{"compound": "Nb2WCN2", "space_group": "P-6m2", "system": "S_N defect, 1 of 8 replaced", "method": "r2SCAN+SOC", "density of states within about 0.4 eV of the Fermi energy [states/eV per atom]": 0.247}
{"compound": "calcium palladium gallium antimonide Ca2Pd4Ga3Sb", "space_group": "P-4m2", "system": "V_Ca× defect, supercell size: 30 atoms", "method": "r2SCAN+SOC", "density of states within about 0.4 eV of the Fermi energy [states/eV per atom]": 0.421}
{"compound": "intermetallic TaVMo6", "space_group": "P4/mmm", "method": "optB88-vdW", "density of states within about 0.4 eV of the Fermi energy [states/eV per atom]": 0.557}
{"compound": "intermetallic Ta2NbW4", "space_group": "Cm", "system": "Nb_Ta× defect (14-fold site), supercell size: 28 atoms", "method": "DFT-HSE06", "density of states within about 0.4 eV of the Fermi energy [states/eV per atom]": 0.559}
{"compound": "manganese iron indium nitride Mn2FeInN", "space_group": "P4/mmm", "system": "V_Fe× defect, supercell size: 30 atoms", "method": "r2SCAN+rVV10", "density of states within about 0.4 eV of the Fermi energy [states/eV per atom]": 0.544, "electron spin polarization in an energy window around E_F [%]": -38.66, "total magnetization of the cell [μ_B]": 51.73, "largest local magnetic moment (spin contribution) [μ_B]": 3.353}
{"compound": "lithium strontium niobium oxide Li3SrNb4O12", "space_group": "Im-3", "system": "S_O defect, 1 of 24 replaced", "method": "r2SCAN-L", "density of states within about 0.4 eV of the Fermi energy [states/eV per atom]": 0.172}
{"compound": "intermetallic TiCuAl5", "space_group": "R3m", "system": "Cu_Al× defect (site 1 of 5), supercell size: 28 atoms", "method": "DFT-r2SCAN", "density of states within about 0.4 eV of the Fermi energy [states/eV per atom]": 0.520}
{"compound": "GaAl3N3P", "space_group": "Cm", "system": "Mg_Al defect (site 4 of 6), 1 of 18 replaced", "method": "DFT-HSE06", "density of states within about 0.4 eV of the Fermi energy [states/eV per atom]": 0.034}
{"compound": "intermetallic MgY2Ni9", "space_group": "R3m", "method": "DFT-r2SCAN", "density of states within about 0.4 eV of the Fermi energy [states/eV per atom]": 0.824, "electron spin polarization in an energy window around E_F [%]": -40.17, "isotropic shear modulus μ (Hill approximation) [GPa]": 65.20, "polycrystalline Young's modulus (Hill) [GPa]": 170.3, "elastic stiffness constant C11 [GPa]": 236.1, "elastic stiffness constant C12 [GPa]": 112.2}
{"compound": "intermetallic LaCoGa6", "space_group": "P4/mmm", "method": "DFT-r2SCAN", "density of states within about 0.4 eV of the Fermi energy [states/eV per atom]": 0.395}
{"compound": "tantalum selenide TaSe2", "space_group": "C2/m", "method": "BEEF-vdW", "density of states within about 0.4 eV of the Fermi energy [states/eV per atom]": 0.435}
{"compound": "scandium titanium nitride Sc5Ti3N8", "space_group": "R-3m", "system": "In_Sc defect (site 3 of 3), 1 of 10 replaced", "method": "r2SCAN+SOC", "density of states within about 0.4 eV of the Fermi energy [states/eV per atom]": 0.273}
{"compound": "intermetallic Ca2MgRh3", "space_group": "P63/mmc", "method": "DFT-PBEsol", "density of states within about 0.4 eV of the Fermi energy [states/eV per atom]": 0.885, "isotropic shear modulus μ (Hill approximation) [GPa]": 30.13, "polycrystalline Young's modulus (Hill) [GPa]": 82.18, "elastic stiffness constant C11 [GPa]": 169.0, "elastic stiffness constant C12 [GPa]": 89.18, "elastic stiffness constant C13 [GPa]": 58.44}
{"compound": "zirconium telluride ZrTe2", "space_group": "C2/m", "system": "Br_Te defect, 1 of 24 replaced", "method": "r2SCAN+D3(BJ)", "density of states within about 0.4 eV of the Fermi energy [states/eV per atom]": 0.275}
{"compound": "strontium calcium vanadium oxide Sr3Ca3V4O14", "space_group": "Cmmm", "method": "HSEsol", "density of states within about 0.4 eV of the Fermi energy [states/eV per atom]": 0.227}
{"compound": "Zr8Bi", "space_group": "I4/mmm", "method": "DFT-PBEsol", "density of states within about 0.4 eV of the Fermi energy [states/eV per atom]": 1.144}
{"compound": "Mg3ZrCu4", "space_group": "R-3m", "system": "neutral Mg vacancy (8-fold site), 32-atom cell", "method": "r2SCAN+SOC", "density of states within about 0.4 eV of the Fermi energy [states/eV per atom]": 0.461}
{"compound": "calcium yttrium zirconium arsenide CaY2ZrAs4", "space_group": "P2/m", "system": "La_Ca defect, 1 of 4 replaced", "method": "BEEF-vdW", "density of states within about 0.4 eV of the Fermi energy [states/eV per atom]": 0.177}
{"compound": "magnesium lanthanum silicide Mg6La2Si3", "space_group": "P31m", "system": "Zr_La defect, 1 of 12 replaced", "method": "DFT-r2SCAN", "density of states within about 0.4 eV of the Fermi energy [states/eV per atom]": 0.215}
{"compound": "CuInSn2", "space_group": "P4/mmm", "system": "Ga substituting for In, 12.5% Ga", "method": "DFT-HSE06", "remark": "doubtful: the k-mesh, or the interpolation on it, may be too coarse", "density of states within about 0.4 eV of the Fermi energy [states/eV per atom]": 0.323}
{"compound": "titanium hafnium niobium carbide TiHf2NbC4", "space_group": "P2/m", "method": "DFT-HSE06", "density of states within about 0.4 eV of the Fermi energy [states/eV per atom]": 0.186}
{"compound": "barium titanium molybdenum oxide Ba2TiMoO6", "space_group": "I4/mmm", "system": "B_i× defect, supercell size: 30 atoms", "method": "DFT-r2SCAN", "density of states within about 0.4 eV of the Fermi energy [states/eV per atom]": 0.413}
{"compound": "intermetallic Ba3Au9Sn2", "space_group": "C2/m", "system": "V_Sn× defect, supercell size: 28 atoms", "method": "DFT-r2SCAN", "density of states within about 0.4 eV of the Fermi energy [states/eV per atom]": 0.352}
{"compound": "Zr4PN2", "space_group": "Cmcm", "system": "O_N defect, 1 of 8 replaced", "method": "HISS", "density of states within about 0.4 eV of the Fermi energy [states/eV per atom]": 0.358}
{"compound": "intermetallic V3Sn", "space_group": "P4/mmm", "method": "DFT-r2SCAN", "density of states within about 0.4 eV of the Fermi energy [states/eV per atom]": 0.866}
{"compound": "Al3Ga5P2Sb6", "space_group": "Pm", "method": "DFT (LDA)", "density of states within about 0.4 eV of the Fermi energy [states/eV per atom]": 0.053}
{"compound": "plutonium tungsten carbide PuWC2", "space_group": "Pnma", "method": "DFT (LDA)", "density of states within about 0.4 eV of the Fermi energy [states/eV per atom]": 1.347, "largest local magnetic moment (spin contribution) [μ_B]": 3.895}
{"compound": "intermetallic Ba6Pt2Au", "space_group": "P-31m", "system": "La_Ba defect, 1 of 18 replaced", "method": "r2SCAN+SOC", "density of states within about 0.4 eV of the Fermi energy [states/eV per atom]": 0.700}
{"compound": "intermetallic HfTiV10", "space_group": "C2/m", "method": "DFT-HSE06", "density of states within about 0.4 eV of the Fermi energy [states/eV per atom]": 1.063}
{"compound": "Hf5TiPdSb", "space_group": "Pmm2", "method": "HISS", "density of states within about 0.4 eV of the Fermi energy [states/eV per atom]": 0.638, "mixing energy relative to Ti6PdSb and Hf6PdSb in the Pm-3 structure [meV atom⁻¹]": 17.46}
{"compound": "intermetallic Ti6CrIr5", "space_group": "Cmmm", "method": "DFT-r2SCAN", "density of states within about 0.4 eV of the Fermi energy [states/eV per atom]": 0.760}
{"compound": "cubic V4GaSe8", "system": "Fe_V defect, x_Fe = 25%", "method": "DFT-PBEsol", "density of states within about 0.4 eV of the Fermi energy [states/eV per atom]": 0.473, "electron spin polarization in an energy window around E_F [%]": -16.21, "total magnetization of the cell [μ_B]": 3.507, "largest local magnetic moment (spin contribution) [μ_B]": 1.082}